- sillenite Bi$_{12}$GeO$_{20}$, O interstitial, in the growth that favours it most: r2SCAN with HSE06 band edges (remark: further charges may be stable) defect formation energy at mid-gap 1.70 eV